Relaxed structures from a DFT study of the step O-Hf(C5H5)(OH)2* + H2O → O-Hf(OH)3* + CpH (earlier: HfCp(NMe2)3 binds at O-H and loses NMe2 as HNMe2, then H2O replaces the grafted group's NMe2 with OH, releasing HNMe2 (twice)) on α-cristobalite SiO2(101) with 4.9 single silanols per nm²

They can include metastable forms, forms that only their symmetry keeps from distorting, and reference structures, such as a clean host or a free molecule. Many lattices were held, and may come from another functional. Learned potentials proposed many of the starting structures, and made any amorphous part.

A slab (5 C, 22 H, 1 Hf, 66 O and 32 Si atoms), relaxed in r2SCAN+rVV10 with the first 40 atoms held:
126
Lattice="12.8567 0 0 -2.0524 12.6918 0 0 0 22" pbc="T T F"
H 7.08 2.814 4.75
H 3.353 5.987 4.75
H -0.375 9.16 4.75
H 8.755 12.333 4.75
H 1.73 0.184 5.224
H 10.859 3.357 5.224
H 7.132 6.53 5.224
H 3.405 9.703 5.224
O 5.86 1.102 6.082
Si 6.589 2.542 6.105
O 2.133 4.275 6.082
Si 2.862 5.715 6.105
O 11.262 7.448 6.082
Si -0.866 8.888 6.105
O 7.535 10.621 6.082
Si 8.264 12.061 6.105
O 9.266 0.518 6.524
O 5.539 3.691 6.524
O 1.812 6.864 6.524
O 10.942 10.037 6.524
Si 2.254 0.294 6.593
O 0 2.816 6.648
Si 11.383 3.467 6.593
O 9.129 5.989 6.648
Si 7.656 6.64 6.593
O 5.402 9.162 6.648
Si 3.929 9.813 6.593
O 1.675 12.335 6.648
O 2.383 1.84 7.04
O 11.512 5.013 7.04
O 7.785 8.186 7.04
O 4.058 11.358 7.04
Si 5.232 0.017 7.095
Si 1.505 3.19 7.095
Si 10.634 6.363 7.095
Si 6.907 9.536 7.095
O 7.806 2.577 7.164
O 4.078 5.75 7.164
O 0.351 8.923 7.164
O 9.48 12.096 7.164
Si 9.112 1.722 7.598
O 10.409 2.682 7.614
Si 5.378 4.892 7.605
O 6.68 5.849 7.616
Si 1.649 8.064 7.601
O 2.954 9.018 7.619
Si 10.77 11.236 7.596
O -0.773 12.182 7.62
O 5.266 0.641 8.588
O 1.55 3.825 8.577
O 10.693 7.02 8.564
O 6.898 10.157 8.59
O 8.972 1.146 9.097
O 5.196 4.319 9.106
O 1.448 7.464 9.089
O 10.468 10.656 9.072
O 9.228 5.33 9.921
O 0.187 2.086 9.987
Si 0.925 3.528 10.03
Si 10.023 6.737 9.995
O 1.807 11.637 9.987
Si 4.636 0.366 10.051
O 5.52 8.511 10.105
Si 6.309 9.929 10.075
O 8.998 7.928 10.348
O 3.613 1.56 10.426
O -0.129 4.703 10.389
O 5.314 11.131 10.482
Si 9.483 1.387 10.616
Si 5.704 4.5 10.635
Si 1.939 7.653 10.619
O -0.319 10.117 10.555
Si 11.073 10.789 10.563
O 7.19 3.899 10.838
O 3.415 7.036 10.834
O 10.941 0.748 10.882
O 9.616 2.957 10.974
O 5.806 6.063 11.042
O 2.052 9.212 11.02
Si 1.163 10.567 11.021
O -1.618 12.335 10.999
Si 12.506 1.051 11.123
Si 8.73 4.301 11.075
O 11.178 6.718 11.129
O 7.519 9.944 11.148
O 5.797 0.376 11.178
O 2.087 3.564 11.152
Si 4.943 7.422 11.157
Si -0.363 5.855 11.501
Si 8.803 9.037 11.512
O 8.405 0.673 11.568
Si 3.404 2.706 11.558
O 4.689 3.693 11.599
O 0.908 6.854 11.583
O 10.108 9.996 11.599
Si 5.129 12.316 11.58
O 8.937 5.018 12.53
O 1.123 11.205 12.487
O -0.086 1.71 12.592
O 5.027 8.025 12.68
H 0.841 1.719 12.879
H 9.834 4.96 12.89
O -0.715 5.174 12.942
O 8.473 8.299 12.924
O 3.045 2.078 13.005
H 8.71 7.365 12.987
H 5.92 8.175 13.021
H -0.331 4.308 13.119
O 5.067 11.808 13.108
H 4.523 11.038 13.375
H 3.671 1.499 13.493
H 3.736 9.126 13.76
O 3.351 9.961 14.063
H -1.189 10.179 14.129
H 5.55 0.373 14.151
Hf 1.824 11.133 14.301
O 4.632 0.267 14.44
C -0.493 10.39 14.93
H 0.504 8.423 15.258
H -0.807 12.568 15.292
C 0.4 9.467 15.523
C -0.288 11.652 15.54
C 1.157 10.158 16.505
C 0.728 11.506 16.519
H 1.937 9.73 17.12
H 1.127 12.296 17.139

A slab (5 C, 22 H, 1 Hf, 66 O and 32 Si atoms), relaxed in rev-vdW-DF2 with the first 40 atoms held:
126
Lattice="12.8567 0 0 -2.0524 12.6918 0 0 0 22" pbc="T T F"
H 7.08 2.814 4.75
H 3.353 5.987 4.75
H -0.375 9.16 4.75
H 8.755 12.333 4.75
H 1.73 0.184 5.224
H 10.859 3.357 5.224
H 7.132 6.53 5.224
H 3.405 9.703 5.224
O 5.86 1.102 6.082
Si 6.589 2.542 6.105
O 2.133 4.275 6.082
Si 2.862 5.715 6.105
O 11.262 7.448 6.082
Si -0.866 8.888 6.105
O 7.535 10.621 6.082
Si 8.264 12.061 6.105
O 9.266 0.518 6.524
O 5.539 3.691 6.524
O 1.812 6.864 6.524
O 10.942 10.037 6.524
Si 2.254 0.294 6.593
O 0 2.816 6.648
Si 11.383 3.467 6.593
O 9.129 5.989 6.648
Si 7.656 6.64 6.593
O 5.402 9.162 6.648
Si 3.929 9.813 6.593
O 1.675 12.335 6.648
O 2.383 1.84 7.04
O 11.512 5.013 7.04
O 7.785 8.186 7.04
O 4.058 11.358 7.04
Si 5.232 0.017 7.095
Si 1.505 3.19 7.095
Si 10.634 6.363 7.095
Si 6.907 9.536 7.095
O 7.806 2.577 7.164
O 4.078 5.75 7.164
O 0.351 8.923 7.164
O 9.48 12.096 7.164
Si 9.113 1.717 7.62
O 10.419 2.683 7.645
Si 5.379 4.887 7.627
O 6.689 5.85 7.648
Si 1.65 8.058 7.623
Si 10.771 11.232 7.618
O 2.963 9.019 7.651
O -0.764 12.182 7.652
O 5.266 0.654 8.599
O 1.551 3.836 8.588
O 10.697 7.031 8.575
O 6.895 10.168 8.602
O 8.963 1.129 9.128
O 5.183 4.299 9.136
O 1.438 7.441 9.117
O 10.45 10.643 9.101
O 9.225 5.32 9.939
O 0.189 2.073 10.01
Si 0.913 3.535 10.047
Si 10.012 6.746 10.012
O 1.805 11.626 10
Si 4.623 0.375 10.069
O 5.517 8.502 10.132
Si 6.297 9.939 10.097
O 3.574 1.565 10.441
O -0.167 4.707 10.395
O 8.962 7.936 10.355
O 5.278 11.138 10.504
O -0.312 10.063 10.569
Si 11.079 10.764 10.598
Si 9.494 1.369 10.656
Si 5.714 4.476 10.673
Si 1.948 7.627 10.656
O 10.952 0.698 10.92
O 7.202 3.846 10.868
O 3.427 6.983 10.87
O 9.662 2.949 11.016
Si 1.171 10.546 11.047
O -1.576 12.316 11.045
Si 8.744 4.286 11.114
O 5.852 6.049 11.082
O 2.091 9.196 11.056
O 5.778 0.409 11.219
Si 12.523 1.033 11.168
O 2.074 3.602 11.188
O 11.164 6.752 11.167
Si 4.958 7.403 11.202
O 7.509 9.98 11.187
Si -0.385 5.852 11.537
Si 8.781 9.034 11.55
O 8.406 0.672 11.628
Si 3.381 2.708 11.598
O 0.909 6.839 11.643
Si 5.108 12.321 11.627
O 4.692 3.68 11.66
O 10.114 9.976 11.659
O 1.115 11.19 12.523
O -0.072 1.705 12.647
O 8.941 5.019 12.579
O 5.038 8.007 12.739
H 0.869 1.722 12.932
H 9.852 4.962 12.938
O 2.989 2.071 13.048
O -0.767 5.148 12.977
H 8.664 7.33 13.016
O 8.417 8.274 12.959
H -0.389 4.265 13.143
H 5.944 8.144 13.081
O 5.035 11.809 13.166
H 4.486 11.028 13.433
H 3.613 1.482 13.555
H 3.722 9.103 13.845
O 3.327 9.947 14.143
H -1.23 10.084 14.085
H 5.489 0.378 14.25
Hf 1.774 11.105 14.359
O 4.556 0.263 14.524
C -0.555 10.31 14.911
H 0.474 8.35 15.267
H -0.929 12.491 15.268
C 0.341 9.4 15.532
C -0.394 11.579 15.532
C 1.056 10.105 16.542
C 0.597 11.451 16.545
H 1.828 9.689 17.188
H 0.961 12.252 17.187

A slab (5 C, 22 H, 1 Hf, 66 O and 32 Si atoms), relaxed in PBEsol with the first 40 atoms held:
126
Lattice="12.8567 0 0 -2.0524 12.6918 0 0 0 22" pbc="T T F"
H 7.08 2.814 4.75
H 3.353 5.987 4.75
H -0.375 9.16 4.75
H 8.755 12.333 4.75
H 1.73 0.184 5.224
H 10.859 3.357 5.224
H 7.132 6.53 5.224
H 3.405 9.703 5.224
O 5.86 1.102 6.082
Si 6.589 2.542 6.105
O 2.133 4.275 6.082
Si 2.862 5.715 6.105
O 11.262 7.448 6.082
Si -0.866 8.888 6.105
O 7.535 10.621 6.082
Si 8.264 12.061 6.105
O 9.266 0.518 6.524
O 5.539 3.691 6.524
O 1.812 6.864 6.524
O 10.942 10.037 6.524
Si 2.254 0.294 6.593
O 0 2.816 6.648
Si 11.383 3.467 6.593
O 9.129 5.989 6.648
Si 7.656 6.64 6.593
O 5.402 9.162 6.648
Si 3.929 9.813 6.593
O 1.675 12.335 6.648
O 2.383 1.84 7.04
O 11.512 5.013 7.04
O 7.785 8.186 7.04
O 4.058 11.358 7.04
Si 5.232 0.017 7.095
Si 1.505 3.19 7.095
Si 10.634 6.363 7.095
Si 6.907 9.536 7.095
O 7.806 2.577 7.164
O 4.078 5.75 7.164
O 0.351 8.923 7.164
O 9.48 12.096 7.164
Si 9.116 1.722 7.614
O 10.417 2.685 7.633
Si 5.381 4.891 7.622
O 6.687 5.853 7.635
Si 1.65 8.061 7.618
O 2.96 9.019 7.639
Si 10.773 11.235 7.614
O -0.765 12.182 7.64
O 5.247 0.612 8.609
O 1.561 3.828 8.586
O 10.706 7.028 8.568
O 6.886 10.148 8.609
O 8.984 1.164 9.132
O 5.208 4.33 9.141
O 1.443 7.46 9.116
O 10.458 10.673 9.104
O 9.199 5.342 9.915
O 0.218 2.064 10.002
Si 0.932 3.525 10.045
Si 10.011 6.748 9.996
Si 4.634 0.381 10.096
O 5.458 8.543 10.148
Si 6.292 9.943 10.105
O 1.794 11.65 10.132
O 8.982 7.95 10.325
O 3.613 1.598 10.439
O -0.155 4.688 10.383
O 5.322 11.175 10.518
O -0.337 10.1 10.598
Si 11.054 10.789 10.612
Si 9.5 1.426 10.658
Si 5.703 4.527 10.684
Si 1.915 7.637 10.663
O 7.19 3.921 10.926
O 3.392 7.009 10.901
O 10.957 0.779 10.95
O 9.639 3.002 11.023
Si 8.738 4.345 11.123
O 5.816 6.098 11.093
O 11.16 6.73 11.147
O 2.04 9.195 11.087
Si 1.132 10.546 11.128
O -1.616 12.331 11.084
O 5.815 0.444 11.209
Si 12.532 1.07 11.184
O 2.083 3.599 11.189
Si 4.916 7.442 11.217
O 7.494 9.938 11.199
Si -0.397 5.827 11.517
Si 8.783 9.014 11.541
O 8.424 0.72 11.628
Si 3.399 2.725 11.6
O 0.883 6.823 11.63
Si 5.14 12.362 11.626
O 4.683 3.726 11.66
O 10.084 9.99 11.651
O -0.031 1.771 12.639
O 8.992 5.104 12.562
O 1.044 11.095 12.639
O 5.009 8.044 12.754
H 0.919 1.78 12.903
O -0.801 5.112 12.941
H 9.926 5.053 12.871
H 8.674 7.259 12.929
O 8.453 8.216 12.931
O 3.028 2.073 13.043
H -0.462 4.204 13.068
H 5.925 8.163 13.079
O 5.053 11.884 13.17
H 4.517 11.083 13.446
H 3.664 1.459 13.523
H 3.86 9.173 13.726
H 5.548 0.36 14.021
O 3.453 10.003 14.071
O 4.631 0.296 14.374
Hf 1.896 11.122 14.389
H -1.085 10.1 14.571
C -0.308 10.364 15.29
H 0.774 8.423 15.592
H -0.643 12.559 15.593
C 0.67 9.485 15.825
C -0.074 11.657 15.826
C 1.507 10.236 16.694
C 1.047 11.578 16.695
H 2.368 9.85 17.243
H 1.494 12.411 17.239

A slab (18 H, 1 Hf, 67 O and 32 Si atoms), relaxed in r2SCAN+rVV10 with the first 40 atoms held:
118
Lattice="12.8567 0 0 -2.0524 12.6918 0 0 0 21" pbc="T T F"
H 7.08 2.814 4.75
H 3.353 5.987 4.75
H -0.375 9.16 4.75
H 8.755 12.333 4.75
H 1.73 0.184 5.224
H 10.859 3.357 5.224
H 7.132 6.53 5.224
H 3.405 9.703 5.224
O 5.86 1.102 6.082
Si 6.589 2.542 6.105
O 2.133 4.275 6.082
Si 2.862 5.715 6.105
O 11.262 7.448 6.082
Si -0.866 8.888 6.105
O 7.535 10.621 6.082
Si 8.264 12.061 6.105
O 9.266 0.518 6.524
O 5.539 3.691 6.524
O 1.812 6.864 6.524
O 10.942 10.037 6.524
Si 2.254 0.294 6.593
O 0 2.816 6.648
Si 11.383 3.467 6.593
O 9.129 5.989 6.648
Si 7.656 6.64 6.593
O 5.402 9.162 6.648
Si 3.929 9.813 6.593
O 1.675 12.335 6.648
O 2.383 1.84 7.04
O 11.512 5.013 7.04
O 7.785 8.186 7.04
O 4.058 11.358 7.04
Si 5.232 0.017 7.095
Si 1.505 3.19 7.095
Si 10.634 6.363 7.095
Si 6.907 9.536 7.095
O 7.806 2.577 7.164
O 4.078 5.75 7.164
O 0.351 8.923 7.164
O 9.48 12.096 7.164
Si 9.103 1.718 7.601
O 10.408 2.672 7.617
Si 5.38 4.895 7.599
O 6.682 5.85 7.617
Si 1.65 8.067 7.611
O 2.957 9.016 7.616
Si 10.774 11.239 7.603
O -0.772 12.186 7.619
O 5.282 0.638 8.583
O 1.55 3.788 8.595
O 10.675 7.002 8.574
O 6.929 10.176 8.575
O 8.878 1.145 9.092
O 5.197 4.325 9.101
O 1.452 7.526 9.125
O 10.51 10.687 9.097
O 1.793 11.607 9.944
Si 4.619 0.336 10.019
O 0.072 2.094 9.975
Si 0.879 3.495 10.032
O 9.245 5.29 9.957
Si 10.017 6.714 10.013
O 5.497 8.481 9.977
Si 6.275 9.904 10.019
O 3.579 1.536 10.345
O -0.118 4.717 10.373
O 8.981 7.9 10.365
O 5.249 11.094 10.384
Si 9.387 1.323 10.618
Si 5.689 4.526 10.629
Si 11.034 10.838 10.62
Si 1.915 7.704 10.672
O -0.348 10.199 10.718
O 10.849 0.67 10.792
O 7.162 3.922 10.872
O 3.401 7.108 10.885
O 9.535 2.884 11.018
O 5.769 6.082 11.048
Si 12.376 1.08 11.128
Si 8.717 4.271 11.11
O 11.176 6.712 11.141
Si 4.948 7.472 11.128
O 1.995 9.252 11.134
O 7.444 9.906 11.136
Si 1.161 10.64 11.095
O -1.695 12.383 11.089
O 5.755 0.358 11.17
O 2.031 3.459 11.179
Si 3.407 2.675 11.473
Si -0.365 5.843 11.51
Si 8.751 9.03 11.504
Si 5.047 12.219 11.539
O 8.337 0.568 11.584
O 4.646 3.705 11.56
O 0.895 6.854 11.602
O 10.029 10.018 11.594
O 12.54 1.836 12.548
O 1.232 11.443 12.482
O 8.943 4.978 12.565
O 5.156 8.184 12.583
O 3.319 1.922 12.939
H 9.849 4.935 12.904
O -0.709 5.104 12.922
H 6.067 8.198 12.912
O 8.402 8.306 12.922
H -0.422 4.184 13.003
H 8.699 7.393 13.027
H 4.799 10.561 13.001
O 4.886 11.522 12.993
H 0.251 1.401 13.238
H 4.091 2.062 13.529
Hf 0.992 12.51 14.105
O 1.21 0.589 14.322
O 4.596 0.849 14.785
H 0.598 0.141 14.913
H 5.377 0.54 15.244
O 0.87 11.14 15.427
H 0.921 10.255 15.776

A slab (18 H, 1 Hf, 67 O and 32 Si atoms), relaxed in rev-vdW-DF2 with the first 40 atoms held:
118
Lattice="12.8567 0 0 -2.0524 12.6918 0 0 0 21" pbc="T T F"
H 7.08 2.814 4.75
H 3.353 5.987 4.75
H -0.375 9.16 4.75
H 8.755 12.333 4.75
H 1.73 0.184 5.224
H 10.859 3.357 5.224
H 7.132 6.53 5.224
H 3.405 9.703 5.224
O 5.86 1.102 6.082
Si 6.589 2.542 6.105
O 2.133 4.275 6.082
Si 2.862 5.715 6.105
O 11.262 7.448 6.082
Si -0.866 8.888 6.105
O 7.535 10.621 6.082
Si 8.264 12.061 6.105
O 9.266 0.518 6.524
O 5.539 3.691 6.524
O 1.812 6.864 6.524
O 10.942 10.037 6.524
Si 2.254 0.294 6.593
O 0 2.816 6.648
Si 11.383 3.467 6.593
O 9.129 5.989 6.648
Si 7.656 6.64 6.593
O 5.402 9.162 6.648
Si 3.929 9.813 6.593
O 1.675 12.335 6.648
O 2.383 1.84 7.04
O 11.512 5.013 7.04
O 7.785 8.186 7.04
O 4.058 11.358 7.04
Si 5.232 0.017 7.095
Si 1.505 3.19 7.095
Si 10.634 6.363 7.095
Si 6.907 9.536 7.095
O 7.806 2.577 7.164
O 4.078 5.75 7.164
O 0.351 8.923 7.164
O 9.48 12.096 7.164
Si 9.104 1.714 7.623
O 10.418 2.673 7.648
Si 5.382 4.89 7.621
O 6.692 5.85 7.649
Si 1.651 8.062 7.633
O 2.966 9.017 7.648
Si 10.775 11.234 7.625
O -0.763 12.187 7.65
O 5.282 0.649 8.595
O 1.554 3.798 8.607
O 10.679 7.012 8.586
O 6.932 10.188 8.586
O 8.862 1.13 9.122
O 5.184 4.31 9.131
O 10.495 10.669 9.126
O 1.44 7.507 9.154
Si 4.61 0.344 10.041
O 0.072 2.08 9.995
Si 0.871 3.5 10.05
O 9.246 5.276 9.975
Si 10.008 6.72 10.03
O 5.495 8.47 9.994
Si 6.265 9.912 10.036
O 1.793 11.596 9.967
O 3.547 1.543 10.364
O -0.152 4.723 10.378
O 8.946 7.904 10.372
O 5.216 11.101 10.396
Si 9.396 1.301 10.655
Si 5.7 4.507 10.667
Si 1.925 7.679 10.71
O -0.338 10.144 10.741
Si 11.042 10.813 10.656
O 10.859 0.615 10.815
O 7.174 3.867 10.901
O 3.413 7.052 10.915
O 9.582 2.87 11.063
Si 8.732 4.253 11.148
O 5.821 6.072 11.093
Si 1.172 10.62 11.132
O -1.654 12.366 11.133
O 5.743 0.388 11.213
Si 12.387 1.061 11.165
O 2.015 3.489 11.223
O 11.163 6.743 11.181
Si 4.963 7.456 11.166
O 2.038 9.236 11.179
O 7.433 9.937 11.174
Si 3.39 2.676 11.521
Si -0.385 5.838 11.546
Si 8.731 9.025 11.54
O 8.341 0.557 11.645
O 4.648 3.702 11.621
Si 5.03 12.216 11.582
O 0.898 6.838 11.663
O 10.033 10.001 11.654
O 1.224 11.427 12.531
O 12.537 1.829 12.596
O 8.946 4.977 12.613
O 5.16 8.183 12.631
O 3.287 1.912 12.992
H -0.459 4.145 13.031
H 9.864 4.925 12.958
O -0.758 5.075 12.955
H 6.081 8.181 12.968
O 8.351 8.281 12.958
H 4.795 10.525 13.036
O 4.847 11.499 13.04
H 8.655 7.358 13.056
H 0.241 1.382 13.303
H 4.07 2.039 13.592
Hf 0.969 12.472 14.172
O 1.177 0.555 14.398
O 4.569 0.839 14.851
H 0.56 0.112 15.004
H 5.391 0.534 15.263
O 0.863 11.082 15.485
H 0.932 10.182 15.82

A slab (18 H, 1 Hf, 67 O and 32 Si atoms), relaxed in PBEsol with the first 40 atoms held:
118
Lattice="12.8567 0 0 -2.0524 12.6918 0 0 0 21" pbc="T T F"
H 7.08 2.814 4.75
H 3.353 5.987 4.75
H -0.375 9.16 4.75
H 8.755 12.333 4.75
H 1.73 0.184 5.224
H 10.859 3.357 5.224
H 7.132 6.53 5.224
H 3.405 9.703 5.224
O 5.86 1.102 6.082
Si 6.589 2.542 6.105
O 2.133 4.275 6.082
Si 2.862 5.715 6.105
O 11.262 7.448 6.082
Si -0.866 8.888 6.105
O 7.535 10.621 6.082
Si 8.264 12.061 6.105
O 9.266 0.518 6.524
O 5.539 3.691 6.524
O 1.812 6.864 6.524
O 10.942 10.037 6.524
Si 2.254 0.294 6.593
O 0 2.816 6.648
Si 11.383 3.467 6.593
O 9.129 5.989 6.648
Si 7.656 6.64 6.593
O 5.402 9.162 6.648
Si 3.929 9.813 6.593
O 1.675 12.335 6.648
O 2.383 1.84 7.04
O 11.512 5.013 7.04
O 7.785 8.186 7.04
O 4.058 11.358 7.04
Si 5.232 0.017 7.095
Si 1.505 3.19 7.095
Si 10.634 6.363 7.095
Si 6.907 9.536 7.095
O 7.806 2.577 7.164
O 4.078 5.75 7.164
O 0.351 8.923 7.164
O 9.48 12.096 7.164
Si 9.106 1.717 7.617
O 10.417 2.673 7.636
Si 5.384 4.893 7.616
O 6.69 5.852 7.636
Si 1.652 8.065 7.63
O 2.964 9.018 7.635
Si 10.775 11.237 7.62
O -0.764 12.185 7.638
O 5.275 0.619 8.604
O 1.555 3.781 8.608
O 10.681 7.007 8.581
O 6.934 10.176 8.585
O 8.872 1.162 9.123
O 5.207 4.335 9.134
O 10.495 10.702 9.129
O 1.46 7.538 9.163
O 0.071 2.081 10.01
O 9.236 5.284 9.965
Si 10.008 6.716 10.021
O 5.458 8.491 9.985
Si 6.257 9.911 10.028
O 1.761 11.613 10.012
Si 4.609 0.339 10.054
Si 0.879 3.491 10.052
O 3.58 1.563 10.364
O -0.134 4.72 10.368
O 8.958 7.906 10.356
O 5.234 11.119 10.377
Si 9.375 1.339 10.662
Si 5.686 4.549 10.676
Si 1.898 7.711 10.729
Si 11.002 10.842 10.67
O 10.836 0.671 10.845
O -0.38 10.186 10.774
O 7.16 3.942 10.958
O 3.389 7.123 10.982
O 9.536 2.899 11.088
O 5.773 6.11 11.1
O 5.739 0.366 11.223
Si 12.364 1.097 11.194
O 2.022 3.482 11.218
Si 8.724 4.3 11.167
O 11.164 6.732 11.164
Si 4.945 7.505 11.184
O 1.967 9.258 11.22
O 7.417 9.914 11.167
Si 1.124 10.649 11.171
O -1.714 12.383 11.175
Si 3.402 2.687 11.519
Si -0.39 5.827 11.531
Si 8.717 9.012 11.526
O 8.322 0.579 11.635
O 4.639 3.73 11.616
O 9.996 10.009 11.648
Si 5.038 12.212 11.574
O 0.879 6.837 11.657
O 12.528 1.88 12.609
O 8.996 5.048 12.605
O 5.213 8.244 12.627
O 1.169 11.449 12.573
H 9.938 5.012 12.894
O -0.787 5.051 12.923
H 6.156 8.229 12.911
O 8.332 8.244 12.926
O 3.295 1.928 12.985
H -0.525 4.104 12.966
H 8.618 7.309 12.986
H 4.876 10.501 13
O 4.883 11.479 13.02
H 0.248 1.433 13.321
H 4.096 1.981 13.592
Hf 0.919 12.552 14.162
O 1.143 0.661 14.369
O 4.538 0.902 14.815
H 0.528 0.225 14.983
H 5.37 0.592 15.201
O 0.78 11.225 15.522
H 0.843 10.34 15.898
